Simulation summary

[r²SCAN] RuNiPt4 [Amm2]: electronic density of states near the Fermi level (within about 0.4 eV) = 1.010 states/eV per atom, spin polarization around the Fermi energy = -8.54 %, highest spin magnetic moment among all atomic sites = 1.413 Bohr magnetons
[rev-vdW-DF2] HfPd4Te5Se5 [P3m1], neutral missing tellurium atom (V(Te)) (site 3 of 5), 45-atom cell: electronic density of states near the Fermi level (within about 0.4 eV) = 0.448 states/eV per atom
[r²SCAN+D3(BJ)] AsNbO4 [P-1], 2D form, 2 layers: CBM effective mass = 4.04 m_0
[rVV10] TiMoSeTe3 [C2/m], sheet, 1 layer: electronic density of states near the Fermi level (within about 0.2 eV) = 0.683 states/eV per atom
[r²SCAN] Ti3ZnC2 [P63/mmc], neutral missing zinc atom (V(Zn)), 48-atom cell, from the pure elements: formation enthalpy = 1.84 eV
[DD-r²SCANH] strontium stannate (SrSnO3) [C2221], neutral missing oxygen atom (V(O)) (site 3 of 4), 40-atom cell: calculated largest Eg near the Fermi energy = 2.628 eV, calculated gap between the highest occupied and lowest unoccupied levels = 2.628 eV; vs expt.: undoped SrSnO3 (perovskite, Pnma): optical gap 4.06 eV
[BEEF-vdW] ZrPtZn2 [F-43m], zinc-site silver (Ag(Zn)) (next to 4 Pt and 4 Zn), 1 in 16 (remark: doubtful: it includes the strain energy of another functional's geometry): substitution energy E_sub = 0.66 eV
[HSE06] LuGaB2O5N [P1], far pair: unit cell dimension a = 4.763 Å, b lattice parameter = 4.746 Å, unit-cell parameter c = 10.68 Å, minimum distance between the two nitrogen atoms = 5.185 Å
[vdW-DF3-opt2] Y2TaNbSi2 [P-4m2], neutral hydrogen at an interstitial site (H(i)), 24-atom cell: electronic density of states near the Fermi level (within about 0.4 eV) = 0.681 states/eV per atom
[r²SCAN] Ni2CuSn [P4/mmm], neutral copper-on-tin antisite defect (Cu(Sn)), 32-atom cell, from the pure elements: formation enthalpy = 0.48 eV
[r²SCAN] SrCaCu2P2 [P-3m1], (11-20) surface, 8.0 Å film: mean NN distance = 2.472 Å, slab thickness between the outermost nuclei = 6.282 Å, minimum interatomic distance = 2.217 Å
[HSEsol] Ba3TiFe2O9 [P-3m1], iron-site zinc (Zn(Fe)) (site 3 of 3), 1 in 4: total magnetic moment per cell = 8 Bohr magnetons, highest spin magnetic moment among all atomic sites = 2.702 Bohr magnetons
[PET-OMat-S (machine-learned potential)] Hf4Ti3C2N5 [R3m]: bulk modulus B = 241 GPa
[HSE06] YPtAg, (010) slab, about 14 Å thick (on the ordered crystal's own axes), with Lu for the outermost Y: workfunction = 2.86 eV
[HSE06] TaGa2Al [I4/mmm], (100) surface, 11.4 Å film: workfunction = 4.29 eV
[PBEsol] beta-cristobalite-type germanium dioxide(110) surface [I-42d], 7.2 Å film: E_vac − E_VBM = 8.13 eV